Calculated properties

[r2SCAN shifted to the HSE06 gap] NpAlCdO6 (space group P-31c, trigonal): refractive index in the long-wavelength limit = 2.19, electronic contribution to the dielectric constant = 4.78, refractive index at 589 nm = 2.30, Δn (long-wavelength limit) = 0.182, birefringence at a wavelength of 589 nm = 0.210, photon energy at which the direct absorption coefficient reaches 1 μm⁻¹ = 2.72 eV
[r2SCAN shifted to the HSE06 gap + SOC] AuNa5Cl4 (space group I4/mmm, tetragonal): refractive index in the long-wavelength limit = 1.86, electronic contribution to the dielectric constant = 3.47, refractive index at 589 nm = 1.98, Δn (long-wavelength limit) = 0.100, birefringence at a wavelength of 589 nm = 0.188, photon energy at which the direct absorption coefficient reaches 1 μm⁻¹ = 3.05 eV
[r2SCAN+rVV10 shifted to the HSE06 gap] C14H12ClCuN2O4 (space group C2/c): refractive index in the long-wavelength limit = 1.82, electronic contribution to the dielectric constant = 3.33, refractive index at 589 nm = 1.91, Δn (long-wavelength limit) = 0.427, birefringence at a wavelength of 589 nm = 0.541, photon energy at which the direct absorption coefficient reaches 1 μm⁻¹ = 2.49 eV
[r2SCAN+rVV10 shifted to the HSE06 gap] SiSeBr (space group P2/m, monoclinic): refractive index in the long-wavelength limit = 2.19, electronic contribution to the dielectric constant = 4.78, refractive index at 589 nm = 2.29, Δn (long-wavelength limit) = 0.263, birefringence at a wavelength of 589 nm = 0.303, reciprocal dispersive power = 16
[r2SCAN+rVV10 shifted to the HSE06 gap] NpSc3Li4Te8 (space group R-3m, rhombohedral): refractive index in the long-wavelength limit = 3.00, electronic contribution to the dielectric constant = 9.00, refractive index at 589 nm = 2.77, Δn (long-wavelength limit) = 0.387, birefringence at a wavelength of 589 nm = 0.414, photon energy at which the direct absorption coefficient reaches 1 μm⁻¹ = 1.16 eV
[r2SCAN shifted to the HSE06 gap] NaHSO4 (space group P21/c): refractive index in the long-wavelength limit = 1.51, electronic contribution to the dielectric constant = 2.29, refractive index at 589 nm = 1.52, Δn (long-wavelength limit) = 0.014, birefringence at a wavelength of 589 nm = 0.014, reciprocal dispersive power = 86 [experiment: NaHSO4 (triclinic, P-1): refractive index 1.459 (at 589 nm, single value)]
[r2SCAN+rVV10 shifted to the HSE06 gap] NH4LiPO3F (ammonium lithium monofluorophosphate) (space group P2_1/c, monoclinic): refractive index in the long-wavelength limit = 1.52, electronic contribution to the dielectric constant = 2.32, refractive index at 589 nm = 1.53, Δn (long-wavelength limit) = 0.028, birefringence at a wavelength of 589 nm = 0.029, reciprocal dispersive power = 88
[r2SCAN+rVV10 shifted to the HSE06 gap] RhS2O6F2 (space group P-1): refractive index in the long-wavelength limit = 1.65, electronic contribution to the dielectric constant = 2.73, refractive index at 589 nm = 1.67, Δn (long-wavelength limit) = 0.121, birefringence at a wavelength of 589 nm = 0.136, reciprocal dispersive power = 41